| Crystal | Space group | Case | Functional | Remark | Result | measured |
|---|---|---|---|---|---|---|
| Zr6PdSe2 | P-62m | (10-10) surface, 6.4 Å film | r2SCAN+SOC | - | vacuum work function 3.61 eV | - |
| RhAl6Ge2 | P-62m | (10-10) surface, 17.5 Å film | MS-B86bl | doubtful: it includes the strain energy of another functional's geometry | E_surf 0.81 J m⁻² | - |
| HfNiAuAl | P-3m1 | - | rVV10 | - | near-Fermi-level density of states (DOS, window half-width ≈ 0.4 eV) 0.469 states/eV per atom | - |
| CaF2 | Fm-3m | - | DD-r2SCANH | - | calculated width of the largest electronic gap close to E_F 12.70 eV; calculated energy gap between occupied and unoccupied states 12.70 eV | band gap 12.5 eV |
| YbZnSn | - | (11-20) film, about 9 Å thick, with Si for the outermost Sn | PBEsol | doubtful | near-Fermi-level density of states (DOS, window half-width ≈ 0.2 eV) 1.439 states/eV per atom | - |
| monoclinic HfO2 | P21/c | (100) surface, 10.0 Å film | r2SCAN+SOC | - | ionization potential (IP) 7.54 eV | - |
| Eu2Ti2O5 | P4/mmm | - | MACE-MPA-0 (machine-learned potential) | - | cell volume per atom 13.2 Å³ per atom | - |
| cubic Fe3 Mg4 Nb4 Ni4 Ru1 | P-43m | - | PBEsol | - | cell volume per atom 13.7 Å³ per atom | - |
| α-TiPt | - | (110) surface plane, 5.9-Å-thick slab | PBEsol | - | vacuum work function 4.29 eV | - |
| trigonal S2 Te1 Zn3 | P3m1 | (11-20) surface plane, 7.9-Å-thick slab | PBEsol | - | ionization potential (IP) 5.52 eV | - |
| tetragonal Ir1 Mn1 O4 | I41md | neutral iridium antisite on the manganese site (IrMn), 24 atoms per supercell, pure elements as reference | PBEsol | - | defect formation enthalpy ΔH_f 2.87 eV | - |
| trigonal Hf1 Mo1 N4 Ti2 | P-3m1 | (11-20) surface plane, 5.9-Å-thick slab | HISS | - | calculated bandgap 0.00 eV | - |